Calculated properties

- triclinic CuIn₃Se₅ in P1, #1: an optimally tuned hybrid (PBE-based, with a spin-orbit correction) min. direct gap minus E_g (optimally tuned hybrid DFT) 0.00 eV